Simulation summary

AlGaP2Te4Se4 in No. 1 (+0.5% uniaxial strain parallel to [100]) was studied in HSE06 hybrid DFT, where its a-axis length equals 6.585 angstrom, its unit-cell parameter b equals 6.581 angstrom, its lattice constant c equals 8.629 angstrom, its ρ_calc equals 4.406 g cm⁻³, its mean nearest-neighbor separation equals 2.337 angstrom and its minimum first-shell coordination distance d_min of Se equals 2.215 angstrom.
Au7In2Ga2 intermetallic in No. 12 (-1.5% isotropic strain within the (001) plane) was studied in DFT (PBEsol), where its a-axis length equals 11.84 angstrom, its unit-cell parameter b equals 8.729 angstrom, its lattice constant c equals 4.337 angstrom, its ρ_calc equals 13.68 g cm⁻³, its mean nearest-neighbor separation equals 2.626 angstrom and its minimum first-shell coordination distance d_min of Ga equals 2.558 angstrom.